[DFT (PBEsol)] ZnInGaO₄ in R3m, #160, Pb substitutional on Ga (Pb_{Ga}), ordered host, defect in charge state +1 (remark: its small supercell probably lowers the symmetry): shortest Pb–O distance around Pb (×4) = 2.09 Å, Pb–O stretching force constant for the 4 nearest O neighbors = 11.5 eV/Å², Pb–O distance (5th nearest O atom) = 2.10 Å, k_stretch(Pb–O) for the 5th nearest O = 10.8 eV/Å²